DFT results

Crystal, Symmetry, Case, Method, Remark, Result
monoclinic HfO2, P21/c, "Si on Hf's site next to interstitial Li, charge 0, spin 1/2, about C1 symmetry, nucleus: O with 1 Li at 1.90 Å and 3 Hf at 2.12 to 2.21 Å, 2.73 Å from the atom with the most spin", DD-PBE0 on HSE06 geometries, this charge is never the stable one, ¹⁷O isotropic hyperfine coupling constant -20.1 MHz; anisotropic part b of the ¹⁷O hyperfine interaction (A∥ = a_iso + 2b) -4.54 MHz; oxygen-17 quadrupole coupling constant (QCC) 1.03 MHz; local spin population from Voronoi analysis 0.034 electrons
rock-salt magnesium oxide, -, "complex formed by a fluorine-for-oxygen substitution and a fluorine-for-oxygen substitution, charge +1, spin 1/2, about D2h symmetry, nucleus: O with 6 Mg at 2.10 Å, 4.77 Å from the atom with the most spin, mean of 2 alike", PBEsol on HSE06 geometries, this charge is never the stable one, ¹⁷O isotropic hyperfine coupling constant -19.2 MHz; anisotropic part b of the ¹⁷O hyperfine interaction (A∥ = a_iso + 2b) -0.22 MHz; oxygen-17 quadrupole coupling constant (QCC) -0.35 MHz; local spin population from Voronoi analysis 0.004 electrons
corundum (alumina), -, "complex formed by a copper interstitial and a lanthanum-for-aluminum substitution, charge 0, spin 1/2, about C1 symmetry, nucleus: O with 3 Al at 1.78 to 1.92 Å and 1 Cu at 1.95 Å, 1.95 Å from the atom with the most spin", HSE, this charge is never the stable one, ¹⁷O isotropic hyperfine coupling constant -174 MHz; anisotropic part b of the ¹⁷O hyperfine interaction (A∥ = a_iso + 2b) -22.1 MHz; oxygen-17 quadrupole coupling constant (QCC) 2.37 MHz; quadrupolar asymmetry parameter η_Q 0.88; local spin population from Voronoi analysis 0.143 electrons; spin-up minus spin-down s occupation in the atom's PAW sphere 0.019 electrons
HZO, Pc, "complex formed by a vacancy on the hafnium sublattice and a tungsten-for-hafnium substitution, polar orthorhombic phase, Hf and Zr in alternate (001) planes, charge -3, spin 1/2, about C1 symmetry, nucleus: O with 1 W at 1.82 Å and 1 Zr at 2.13 Å, 1.82 Å from the atom with the most spin", r²SCAN on HSE06 geometries, in a test radical the isotropic part was over 25% off the all-electron value, ¹⁷O isotropic hyperfine coupling constant -4.94 MHz; anisotropic part b of the ¹⁷O hyperfine interaction (A∥ = a_iso + 2b) -12.1 MHz
tetragonal germanium dioxide, -, "complex formed by a vacancy on the oxygen sublattice and a vacancy on the oxygen sublattice, charge +1, spin 1/2, about C2h symmetry, nucleus: O with 3 Ge at 1.85 to 1.95 Å, 3.42 Å from the atom with the most spin, mean of 4 alike", r²SCAN on HSE06 geometries, in a test radical the isotropic part was over 25% off the all-electron value, ¹⁷O isotropic hyperfine coupling constant -2.90 MHz; anisotropic part b of the ¹⁷O hyperfine interaction (A∥ = a_iso + 2b) -0.48 MHz
m-zirconia, -, "complex formed by a titanium-for-zirconium substitution and a carbon-for-oxygen substitution, charge +1, spin 1/2, on the O site with 3 Zr at a mean 2.09 Å, about C1 symmetry, nucleus: O with 2 Zr at 2.01 to 2.03 Å and 1 Ti at 2.28 Å, 2.61 Å from the atom with the most spin", PBEsol on HSE06 geometries, this charge is never the stable one, ¹⁷O isotropic hyperfine coupling constant -7.46 MHz; anisotropic part b of the ¹⁷O hyperfine interaction (A∥ = a_iso + 2b) -4.95 MHz; oxygen-17 quadrupole coupling constant (QCC) -0.50 MHz; local spin population from Voronoi analysis 0.038 electrons
bixbyite In2O3, Ia-3, "Ge on In's site next to Zn on In's site, charge +1, spin 1/2, on the In site with 6 O at a mean 2.18 Å and the In site with 6 O at a mean 2.19 Å, about C1 symmetry, nucleus: O with 1 Zn at 2.19 Å and 3 In at 2.26 to 2.43 Å, with the most spin", DD-PBE0 on HSE06 geometries, "a lower, rearranged state exists", ¹⁷O isotropic hyperfine coupling constant -46.4 MHz; anisotropic part b of the ¹⁷O hyperfine interaction (A∥ = a_iso + 2b) -101 MHz; oxygen-17 quadrupole coupling constant (QCC) -11.9 MHz; local spin population from Voronoi analysis 0.662 electrons
beta-gallium oxide, C2/m, "complex formed by a vacancy on the oxygen sublattice and a lithium-for-gallium substitution, charge -1, spin 1/2, on the O site with 3 Ga at a mean 1.91 Å and the Ga site with 6 O at a mean 2.00 Å, about C1 symmetry, nucleus: O with 3 Ga at 1.83 to 1.95 Å, 3.26 Å from the atom with the most spin", HSE, this charge is never the stable one, ¹⁷O isotropic hyperfine coupling constant -12.3 MHz; anisotropic part b of the ¹⁷O hyperfine interaction (A∥ = a_iso + 2b) -2.27 MHz; oxygen-17 quadrupole coupling constant (QCC) 5.06 MHz; quadrupolar asymmetry parameter η_Q 0.41; local spin population from Voronoi analysis 0.025 electrons; spin-up minus spin-down s occupation in the atom's PAW sphere 0.001 electrons
cubic Y2O3, Ia-3, "N on O's site next to a vacancy of Y, charge 0, spin 1, on the Y site with 6 O at a mean 2.28 Å, about C1 symmetry, nucleus: O with 1 N at 1.26 Å and 2 Y at 2.61 to 2.63 Å, 1.26 Å from the atom with the most spin", HSE, -, ¹⁷O isotropic hyperfine coupling constant -26.9 MHz; anisotropic part b of the ¹⁷O hyperfine interaction (A∥ = a_iso + 2b) 24.7 MHz; oxygen-17 quadrupole coupling constant (QCC) -8.11 MHz; quadrupolar asymmetry parameter η_Q 0.23; local spin population from Voronoi analysis 0.546 electrons; spin-up minus spin-down s occupation in the atom's PAW sphere 0.009 electrons
hafnon (hafnium silicate), -, "manganese-for-hafnium substitution, charge +1, spin 2, about Cs symmetry, nucleus: O with 1 Si at 1.64 Å, 1 Mn at 1.89 Å and 1 Hf at 2.19 Å, 1.89 Å from the atom with the most spin, mean of 2 alike", HSE, the ground state is unsure, ¹⁷O isotropic hyperfine coupling constant 1.40 MHz; anisotropic part b of the ¹⁷O hyperfine interaction (A∥ = a_iso + 2b) 4.23 MHz; local spin population from Voronoi analysis -0.065 electrons; spin-up minus spin-down s occupation in the atom's PAW sphere -0.002 electrons; p contribution to the site's PAW-sphere spin magnetisation -0.067 electrons